Simulation summary

At the r2SCAN+U shifted to the HSE06 gap level, SrCaCrNbO₆ (Pc) shows a photon energy at which the direct absorption coefficient reaches 1 μm⁻¹ of 4.15 eV, a computed offset of the absorption onset above the band gap of 0.20 eV, a photon energy at which the direct absorption coefficient reaches 10 μm⁻¹ of 4.50 eV, a coefficient of direct absorption for 589 nm light of 0.00 per μm and an ideal solar cell efficiency for a 0.5 μm thick absorber with direct absorption only of 0.0 %. At the r2SCAN+U+rVV10 shifted to the HSE06 gap level, TlVSbCl₆ (P312) shows a photon energy at which the direct absorption coefficient reaches 1 μm⁻¹ of 3.09 eV, a computed offset of the absorption onset above the band gap of 0.09 eV, a photon energy at which the direct absorption coefficient reaches 10 μm⁻¹ of 3.71 eV, a coefficient of direct absorption for 589 nm light of 0.00 per μm and an ideal solar cell efficiency for a 0.5 μm thick absorber with direct absorption only of 3.5 %. At the r2SCAN+rVV10 shifted to the HSE06 gap level, C₁₂H₁₁ClN₄O (P1̄) shows a photon energy at which the direct absorption coefficient reaches 1 μm⁻¹ of 3.65 eV, a computed offset of the absorption onset above the band gap of 0.04 eV, a photon energy at which the direct absorption coefficient reaches 10 μm⁻¹ of 3.75 eV, a coefficient of direct absorption for 589 nm light of 0.00 per μm and an ideal solar cell efficiency for a 0.5 μm thick absorber with direct absorption only of 0.7 %. According to r2SCAN+rVV10 shifted to the HSE06 gap, Rb₂MgSiS₄ (Fddd) has a photon energy at which the direct absorption coefficient reaches 1 μm⁻¹ of 4.79 eV, a computed offset of the absorption onset above the band gap of 0.72 eV, a photon energy at which the direct absorption coefficient reaches 10 μm⁻¹ of 5.16 eV, a coefficient of direct absorption for 589 nm light of 0.00 per μm and an ideal solar cell efficiency for a 0.5 μm thick absorber with direct absorption only of 0.0 %. At the r2SCAN shifted to the HSE06 gap + spin-orbit coupling level, NaPb₂BiCl₈ (P2/m) shows a photon energy at which the direct absorption coefficient reaches 1 μm⁻¹ of 3.09 eV, a computed offset of the absorption onset above the band gap of 0.27 eV, a photon energy at which the direct absorption coefficient reaches 10 μm⁻¹ of 3.27 eV, a coefficient of direct absorption for 589 nm light of 0.00 per μm and an ideal solar cell efficiency for a 0.5 μm thick absorber with direct absorption only of 3.1 %. According to r2SCAN+rVV10 shifted to the HSE06 gap, C₆H₈AgBrN₂ (P2₁/c) has a photon energy at which the direct absorption coefficient reaches 1 μm⁻¹ of 3.85 eV, a computed offset of the absorption onset above the band gap of 0.11 eV, a photon energy at which the direct absorption coefficient reaches 10 μm⁻¹ of 4.46 eV, a coefficient of direct absorption for 589 nm light of 0.00 per μm and an ideal solar cell efficiency for a 0.5 μm thick absorber with direct absorption only of 0.2 %. At the r2SCAN+U shifted to the HSE06 gap level, KFeTeO₆ (P312) shows a photon energy at which the direct absorption coefficient reaches 1 μm⁻¹ of 2.77 eV, a computed offset of the absorption onset above the band gap of 0.08 eV, a photon energy at which the direct absorption coefficient reaches 10 μm⁻¹ of 2.80 eV, a coefficient of direct absorption for 589 nm light of 0.00 per μm and an ideal solar cell efficiency for a 0.5 μm thick absorber with direct absorption only of 7.3 %. According to r2SCAN shifted to the HSE06 gap, SbAsO4 (C2/c) has a photon energy at which the direct absorption coefficient reaches 1 μm⁻¹ of 4.24 eV, a computed offset of the absorption onset above the band gap of 0.27 eV, a photon energy at which the direct absorption coefficient reaches 10 μm⁻¹ of 4.79 eV, a coefficient of direct absorption for 589 nm light of 0.00 per μm and an ideal solar cell efficiency for a 0.5 μm thick absorber with direct absorption only of 0.0 %.